First-principles data

According to PET-OMat-S (machine-learned potential), CuNi₂Co₅ [P3m1, trigonal] has a volume of 10.9 Å³ per atom. According to Buckingham (force field), rutile TiO₂ (ε_biax = +1.5% in the (001) plane) has a lowest optical phonon at the zone centre (negative if imaginary) of 165.8 cm⁻¹.